## Al$_{4}$YCsCTe$_{6}$ [F$\bar{4}$3m, No. 216]
r²SCAN+rVV10 results
E$_{f}$: -0.72 eV atom⁻¹

## LaN (lanthanum nitride) [F$\bar{4}$3m, No. 216]
r²SCAN results
E$_{f}$: -1.45 eV atom⁻¹
expt.: LaN (Fm-3m): formation enthalpy = -301.7 kJ/mol, or -1.5633 eV/atom (298 K)

## Bi$_{4}$Pb$_{3}$Pd$_{3}$ [I422, No. 97], treated as non-magnetic
r²SCAN+rVV10 results
E$_{f}$: -0.17 eV atom⁻¹

## CoScSi$_{2}$ [Cmcm, No. 63]
r²SCAN results
E$_{f}$: -0.69 eV atom⁻¹

## YLaSiO₄Te [Pbcm]
r²SCAN results
E$_{f}$: -3.20 eV atom⁻¹

## Ga$_{11}$Os$_{25}$Hf$_{19}$ [Fmm2, No. 42]
r²SCAN results
E$_{f}$: -0.61 eV atom⁻¹

## PtIr [Pmmn, No. 59]
revTPSS results
E$_{f}$: 0.03 eV atom⁻¹

## RhNi$_{4}$ [I4/m, No. 87]
r²SCAN results
E$_{f}$: 0.00 eV atom⁻¹

## WAl$_{2}$O$_{6}$ [Pbcn, No. 60]
r²SCAN results
E$_{f}$: -2.84 eV atom⁻¹

## Zn$_{2}$BiLi$_{3}$O$_{6}$ [C2/m, No. 12]
r²SCAN results
E$_{f}$: -1.64 eV atom⁻¹

## RuSi$_{2}$ [Cmce, No. 64]
r²SCAN+rVV10 results
E$_{f}$: -0.57 eV atom⁻¹
expt.: RuSi2 (phase not stated): formation enthalpy = -16 kcal/mol (298 K)

## GeTaO4F [P4/n]
HSE06 results
E$_{f}$: -2.42 eV atom⁻¹

## Os$_{2}$ThP$_{2}$ [P4/nmm, No. 129]
r²SCAN results
E$_{f}$: -0.88 eV atom⁻¹

## Zr$_{7}$Ba$_{6}$CsO$_{21}$ [P6$_{3}$/mmc, No. 194]
r²SCAN results
E$_{f}$: -3.43 eV atom⁻¹

## Zr$_{4}$CsN$_{5}$ [R$\bar{3}$m, No. 166]
r²SCAN results
E$_{f}$: -1.62 eV atom⁻¹

## NaScC$_{2}$O$_{6}$ [R$\bar{3}$, No. 148]
r²SCAN results
E$_{f}$: -2.25 eV atom⁻¹